First-principles data

Within optB86b-vdW, NaHf3Te6 (P-3m1) is found to have a magnetic moment per atom of 0.00 μB per atom.